DFT results

[PBEsol] B2 FeTi, (001) in-plane biaxial strain of +3.6% (remark: doubtful): density of states within about 0.2 eV of the Fermi level = 0.353 states/eV per atom
[PBE] Fe12DyC6 (R-3m): energy of formation = 0.01 eV per atom
[PBE+U] CoAgSi2O6 (C2/c): energy of formation = -2.25 eV per atom
[WC] pre-perovskite PbTiO3 (I4/m), +3% biaxial strain in the (001) plane, other dimensions held: calculated band gap = 2.36 eV
[EAM (force field)] Ni2Pd5Co3 (P3m1): volume = 13.2 Å³ per atom
[r2SCAN] LiNa2S3 (Amm2), (001) in-plane biaxial strain of -2%: mean electron mass = 0.32 electron masses
[PET-OMat-S (machine-learned potential)] MnCl2 (C2/m) (remark: doubtful: it includes the strain energy of another functional's geometry): energy of formation = -1.27 eV per atom [measured: MnCl2 (hexagonal, R-3m): formation enthalpy -481.3 kJ/mol, or -1.663 eV/atom]
[LDA] Al3PAs2 (P3m1): elastic constant C13 = 42.86 GPa, elastic constant C33 = 155.6 GPa, elastic constant C44 = 37.94 GPa, Poisson's ratio (Hill average) = 0.273, Vickers hardness (empirical estimate) = 6.514 GPa, longitudinal speed of sound in a polycrystal = 6.412 km/s
[PBEsol] MoWSb2 (P-6m2): density of states within about 0.2 eV of the Fermi level = 0.522 states/eV per atom, mean Fermi velocity = 4.970 10⁵ m/s
[WC] AlPtCo (P3m1), using the CoPtNi cell parameters: density of states within about 0.2 eV of the Fermi level = 0.686 states/eV per atom, mean Fermi velocity = 4.051 10⁵ m/s
[HSE06] Sn2Hf2S7Se (Cm), +3% strain along [001], no Poisson relaxation: calculated smallest direct gap = 0.756 eV
[PBEsol] FeMnBa2O6 (P4/mmm), (001) in-plane biaxial strain of +2%: calculated band gap = 0.00 eV
[PBEsol] NbTa3O10 (Amm2): lattice constant a = 7.143 Å, lattice constant b = 7.135 Å, lattice constant c = 9.468 Å, density = 5.477 g/cm³, mean distance to the nearest neighbour = 1.866 Å, shortest distance from Nb to its first shell of neighbours = 1.855 Å
[LDA] SnPbS2 (R3m): volume = 30.3 Å³ per atom
[PBE] Ga5P2As2Sb (I-4m2): volume = 23.9 Å³ per atom
[LDA] La2ScTa (Pmm2), on the lattice of La2ScV: calculated band gap = 0.00 eV